Calculated properties

Calculations on the reaction N2H4(g) → N2H3* + H* (dissociative adsorption; N2H3 goes to the Ga atom and H to the N atom) at two bonded surface atoms (bare Ga and bare N) on clean GaN(10-10) (1.32 nm² cell) with r²SCAN+rVV10 yield a ZPE shift of the forward reaction barrier, from the adsorbed state of -0.12 eV, a ZPE contribution to the saddle-point energy relative to the separated reactants of -0.03 eV, a ΔE_ZPE of adsorption, prior to reaction of 0.09 eV and a ΔZPE of reaction (separated reactants → product) of 0.09 eV.
Calculations on SH⁻ loss from Al(SH)2⁻ to form Al(SH) in the gas phase with ωB97M-V//ωB97X-D3(BJ) (remark: not checked against measurements) yield a D(0 K) of 1.93 eV.
Calculations on the aqueous oxidation of the Si-Si bond of Si(SiH3)2(OH)-SiH3 (a cluster model of silicon) by HO2⁻ (2 further explicit waters, etchant at 1 mol/L, multistep oxidation) with ωB97M-V/SMD//B3LYP-D4 (remark: this method missed its lab check) yield an activation free energy at 25 °C (largest rise from the reactants or any earlier minimum) of 21.9 kJ/mol, a log₁₀(k_TST/s⁻¹) per bond (25 °C, [etchant] = 1 M) of 8.9 and an Eyring log(k_2/M⁻¹ s⁻¹) per bond at 25 °C and infinite dilution of 9.7.
Calculations on the reaction cyclo[C(CH2CH3)(Si)CHCHCHCH]* → (EtCp)* + Si* on Si-terminated CoSi2(111) with optB88-vdW//rev-vdW-DF2 (remark: not checked against measurements) yield a reaction energy at infinite separation of the adsorbed species of 0.13 eV.
With r²SCAN+rVV10, we obtain for polar orthorhombic (Pca21) Hf0.5Zr0.5O2 with La on 6.25% of the cation sites and compensating vacancies on 1.56% of the O sites ((001) film at +3% biaxial strain, one quasi-random Hf15Zr15La2O63 cell, uniform polarization reversal with oxygen crossing the cation planes, through Pbcm) (remark: this method missed its lab check; real films switch at far lower fields) an intrinsic E_c from the steepest slope of the path (forward) of 15.5 MV/cm and an intrinsic E_c from the steepest slope of the path (backward) of 14.9 MV/cm.
Calculations on the gas-phase reaction GeCl3(hmds) → GeCl3 + hmds (hmds: bis(trimethylsilyl)amido) with r²SCAN-D4//PBE0-D3(BJ) (remark: not checked against measurements) yield a bond-breaking enthalpy at 298 K of 332.5 kJ/mol.
With HSE06 on r²SCAN+rVV10 geometries, we obtain for wurtzite GaN co-doped with Ca (8.33% of cation sites) and Zr (8.33% of cation sites) (stress-free, Ga40Ca4Zr4N48 SQS supercell, one configuration) (remark: this method missed its lab check) a theoretical energy gap (counting any defect levels) of 2.95 eV.
Calculations on the reaction HfCp2Me2 → Hf(C5H5)2Me* + Me* (HfCp2Me2 = bis(cyclopentadienyl)dimethylhafnium) on clean W(110) surface (cell footprint 1.13 nm²) with r²SCAN+rVV10 yield a lower bound on ν_imag of the transition state of 61 cm⁻¹ and a ZPE correction to E_TS (reference: separated reactants) of -0.18 eV.
With optB88-vdW//rev-vdW-DF2, we obtain for the reaction Ru(dmbd)(CO)3* → Ru(CH3C(CH)C(CH2)CH3)(CO)3* + H* on Ru/Si-terminated CsCl-type RuSi(110) (dmbd: 2,3-dimethylbutadiene) (remark: the same calculation in rev-vdW-DF2 missed its lab check; the barrier may be too low, as DFT didn't follow the whole path) an activation energy from the adsorbed reactant of 1.11 eV and a saddle-point energy with respect to the gaseous reactant of 0.22 eV.
Calculations on MoO(NH)Cl3* → MoO(HCl)NCl2* on the Mo/N-terminated β-Mo2N(001) surface with harmonic transition-state theory on RPBE//rev-vdW-DF2 (remark: no saddle was found on the path) yield a log10 of the rate constant of the forward reaction in s⁻¹ at 200 °C of 1.2, a log10 of the rate constant of the forward reaction in s⁻¹ at 300 °C of 3.6 and a log10 of the rate constant of the forward reaction in s⁻¹ at 400 °C of 5.3.
With r²SCAN ΔSCF on r²SCAN+rVV10 geometries, we obtain for an O atom (bonded to 3 Rh of the surface) of reacted N2O (split into N2 (on Rh) and O (on Rh)) on clean Rh(111) surface (adsorbed at an areal density of 1.01/nm²) (remark: other products may be lower) an O 1s binding energy (referenced to the Fermi level, calibrated to one measured line) of 529.78 eV.
Calculations on gaseous HfCl3(OtBu) (name: (tert-butoxo)trichlorohafnium) with binary-encounter-Bethe (BEB) theory on Hartree-Fock orbitals with an ωB97M-V threshold (remark: not checked against measurements; Hartree-Fock's electronic state may differ from DFT's) yield a total electron impact ionisation cross-section at 100 eV of 23.6 Å², a total electron impact ionisation cross-section at 200 eV of 18.8 Å², a total electron impact ionisation cross-section at 500 eV of 11.0 Å² and a total electron impact ionisation cross-section at 1000 eV of 6.68 Å².
With r²SCAN+rVV10//rev-vdW-DF2, we obtain for *CH3C(C)C(C)CH2 + *O → *CH2C(C)C(C)CH2 + *OH on Ru(10-15) (remark: the same calculation in rev-vdW-DF2 missed its lab check) an E_TS − E_IS, with the reactants adsorbed separately as the initial state of 1.43 eV.
With transition-state theory on optB88-vdW//r²SCAN+rVV10, we obtain for the reaction O-H* + MoCl5 → O-MoCl4* + HCl on monoclinic ZrO2(-111), hydroxylated (4.5 bridging OH per nm²) (1.33 nm² supercell, gas pressure 10 Pa) (remark: r2SCAN+rVV10 missed its lab check on sticking probabilities; a lower path may exist; includes a rearrangement of the surface; with estimated vibrations) a log₁₀ of the net reaction rate per surface site (s⁻¹) at 150 °C, side reactions ignored of -0.2, a log₁₀ of the net reaction rate per surface site (s⁻¹) at 250 °C, side reactions ignored of 2.3, a log₁₀ of the net reaction rate per surface site (s⁻¹) at 350 °C, side reactions ignored of 3.8 and a log₁₀ of the net reaction rate per surface site (s⁻¹) at 450 °C, side reactions ignored of 4.0.
Calculations on the etch step *ReF5 + *F → ReF6(g) (the Re is an adatom, and takes F from the terrace) on Re(0001) at a terrace loading of 8.6 F/nm² (simulation cell with a 1.05 nm² cross-section parallel to the surface) with r²SCAN+rVV10 yield a ΔZPE of the barrier of 0.00 eV.
With PBEsol + Boltzmann transport, we obtain for tetragonal CaPd2P2 in I4/mmm (remark: the same calculation in r2SCAN missed its lab check) a λ_a at 295 K, electron mean free path from (ρλ)_a/ρ_ph,a of 5.91 nm, an electron mean free path λ along c at 295 K, from the ρλ product and the phonon-limited resistivity of 9.10 nm, an a-axis electron mean free path at 295 K (current-weighted average) of 7.24 nm and a current-weighted average electronic mean free path in the c direction at 295 K of 9.73 nm.
Calculations on the gas-phase reaction Co(OAc)3 → Co(OAc)2 + OAc with a collision-limit estimate on PBE0-D3(BJ) (remark: not checked against measurements; the functionals disagree widely) yield an upper bound on log10(k∞/s⁻¹) at 200 °C of 1.2, an upper bound on log10(k∞/s⁻¹) at 300 °C of 4.7 and an upper bound on log10(k∞/s⁻¹) at 400 °C of 7.2.
Calculations on HfO2, tetragonal, S.G. P42/nmc, cation sites 12.5% Lu and 12.5% Nb (stress-free, Hf24Lu4Nb4O64 SQS supercell, one configuration) with HSE06 hybrid DFT (remark: not checked against measurements; the tetragonal cell is distorted, and is tetragonal only on average) yield an orientationally averaged ε_∞ of 4.50.
Calculations on tetragonal (P42/nmc) ZrO2 with Co on 6.25% of the cation sites and compensating vacancies on 3.12% of the O sites (stress-free, one quasi-random Zr30Co2O62 cell) with r2SCAN meta-GGA (remark: the same calculation in r2SCAN+rVV10 missed its lab check) yield a relative energy (polar Pca2_1 phase = 0) of -10.9 meV per formula unit.
Calculations on F migration by the interstitial mechanism in Ni in Fm-3m (ferromagnetic, under 1 bar each of HF and H2, as if the solution stayed dilute and no compound formed) with r²SCAN + harmonic transition-state theory on rescaled RPBE geometries and vibrations (remark: not checked against measurements; this functional tends to overestimate metals' moments) yield a log10 permeability in atoms/(m·s) at 100 °C of -44.2, a log10 permeability in atoms/(m·s) at 400 °C of -16.5 and a log10 permeability in atoms/(m·s) at 800 °C of -3.6.
Calculations on SiH3(NiPr2)-adsorbed hydroxylated α-Al2O3 (0001) surface, 15.3 bridging OH groups/nm² (undissociated, 0.73 molecules/nm²) with HSE06-D3//r²SCAN+rVV10 (remark: not checked against measurements) yield an adsorption energy, defined as E(adsorbate/surface) − E(surface) − E(free adsorbate) of -0.74 eV.
With PBEsol + transition-state theory with r²SCAN vibrations, we obtain for tetragonal Al3Nb in I4/mmm (D0_22 structure, 0.2 at.% excess Nb) (remark: the same calculation in r2SCAN missed its lab check on diffusion in compounds; leaves out a mechanism that could be faster; a lower path may exist) an Arrhenius activation energy of the c-axis mass-transport diffusion coefficient of complete formula units (not a tracer coefficient) at 300 °C of 2.77 eV, a log10[D_f.u. (cm² s⁻¹)] for net mass transport, not tracer diffusion, at 100 °C, ∥ c of -40.6, a log10[D_f.u. (cm² s⁻¹)] for net mass transport, not tracer diffusion, at 300 °C, ∥ c of -27.5 and a log10[D_f.u. (cm² s⁻¹)] for net mass transport, not tracer diffusion, at 400 °C, ∥ c of -23.9.
With rev-vdW-DF2, we obtain for SF4 adsorbate on the clean (110) surface of molybdenum (coverage 0.89 per nm², reacted: split into S (on Mo) and 4 × F (on Mo), 4 S-F bonds opened) (remark: the same calculation in r2SCAN+rVV10 missed its lab check; other products may be lower) a reactive adsorption energy from the gas (negative if exothermic) of -11.19 eV.
Calculations on an O atom (bonded to 2 Ga and 1 Zn at 1.81 to 1.93 Å) in amorphous InGaZnO4 of low density (4.75 g/cm³) (defect-free, quenched sample 4) with r2SCAN meta-GGA (remark: such values missed their lab check; a learned potential made the glass) yield a C_Q (e²qQ/h) of ¹⁷O of 4.33 MHz and an EFG tensor asymmetry of 0.78.
With binary-encounter-Bethe (BEB) theory on Hartree-Fock orbitals with an ωB97M-V threshold, we obtain for gaseous Sn(nBu)Cl2 (name: butyldichlorotin) (remark: not checked against measurements) a maximum total electron-impact ionization cross section of 20.3 Å² and an electron energy at the peak of the ionisation cross section of 70 eV.
With optB88-vdW//r²SCAN+rVV10, we obtain for the reaction [C6H6N]* + HfCl4 → Cl* + [C6H6N]HfCl3* at a full inhibitor layer of aniline (bound by aniline + OH* → C6H6N* + H2O; 3.6 per nm²), less one molecule per cell, on wurtzite CoO(0001) with 5.7 bridging OH per nm² (a model of cobalt's native oxide) (1.40 nm² cell) (remark: not checked against measurements; this method nearly closes the oxide's gap) an energy of the adsorbed products relative to the separated reactants of -2.04 eV and an energy of the separated products relative to the separated reactants of 0.02 eV.
Calculations on the reaction Si-Si + NH3 → Si-NH2 + H-Si of one molecule with one Si-Si bond in amorphous H12Si108 (a-Si:H, 10 at.% H) (lowest among the bonds of this kind examined) with r²SCAN on r²SCAN+rVV10 geometries (remark: the same calculation in r2SCAN+rVV10 missed its lab check on reaction energies; a learned potential made the glass; some cells of the glass have a lower form; the energy may include a settling of the glass) yield a ΔE_r with respect to the isolated gas molecule and the empty glass host (exothermic if < 0) of -1.45 eV.
Calculations on the reaction Ge2H6 → GeH2* + H* + GeH3* (in which further bonds part too) on adsorbate-free Si0.5Ge0.5(100) with p(2×2) dimer buckling (cell footprint 1.22 nm²) with r²SCAN+rVV10 (remark: one random arrangement of the alloy; other bonds change too) yield a length of the new Ge-Ge bond in the product of 2.39 Å and an interatomic distance across the newly formed Ge–Si bond in the relaxed product of 2.39 Å.
Calculations on Si substituting for Ru at the metastable form of the coincidence interface of RuAl(110) with O-terminated α-quartz SiO2(0001) (Ru replaced by a solute atom 0.6 Å from the interface, coverage one solute per 1.26 nm², 10 and 6 surface cells matched, relative rotation 0°, SiO2 strained 1.1% and -1%) with r2SCAN meta-GGA (remark: not checked against measurements; an idealized interface, with no sites tried inside the SiO2; the partner has distorted; the clean interface may be only metastable; may not be fully relaxed; the host has moments that may be an artifact; the interface was relaxed in a higher electronic state) yield an E_seg vs. substitutional solute in bulk RuAl (E_seg < 0: segregation favored) of -2.07 eV.
With HSE06 hybrid DFT, we obtain for the nitrogen-on-oxygen substitutional defect in amorphous indium-gallium-zinc oxide (In:Ga:Zn molar ratio of 2:1:2) (O site originally coordinated by Zn (1.96 Å) and three In (2.10, 2.18 and 2.33 Å)) (remark: a learned potential made the glass; not checked against measurements, and a related check on crystals missed; a single hole may be bound too weakly; one site in one model; may include the glass's own relaxation) a (0/−) CTL below the CBM of 0.52 eV and a (0/−) CTL above the VBM of 1.88 eV.
Calculations on Mo on the B site (MoB) in zinc-blende BP in F-43m (1 × 10^20 defects per cm^3, each with charge +1 and 2 unpaired electrons, no phonon scattering by free carriers) with HSE06 (partly with r²SCAN force constants) + T-matrix and Boltzmann transport (remark: the same calculation in r2SCAN missed its lab check on dopants that give free carriers; leaves out scattering by the defect's spin or reorientation; from a small supercell, whose images affect the defect strongly) yield a mean defect scattering rate of 1.5 THz phonons of 0.66 ns⁻¹, a mean defect scattering rate of 2 THz phonons of 3.5 ns⁻¹, a mean defect scattering rate of 3 THz phonons of 780 ns⁻¹, a mean defect scattering rate of 4 THz phonons of 53 ns⁻¹, a mean defect scattering rate of 6 THz phonons of 110 ns⁻¹ and a mean defect scattering rate of 8 THz phonons of 170 ns⁻¹.
Calculations on orthorhombic MgAlSi in Pnma ((110) surface orientation, [1-10] transport direction, no grain boundaries, purely diffuse surface scattering) with r²SCAN + a Boltzmann size-effect model (remark: not checked against measurements; its bulk resistivity comes from a calculation that missed its lab check) yield a thin-film resistivity at 295 K and 5 nm thickness of 66.4 μΩ·cm, a thin-film resistivity at 295 K and 10 nm thickness of 47.7 μΩ·cm and a thin-film resistivity at 295 K and 20 nm thickness of 37.7 μΩ·cm.